DFT results

Calculations on In2Ge (P21/m) with DFT (PBEsol) yield a density of 6.65 g/cm³ and a states at Fermi level of 0.34 per eV per atom.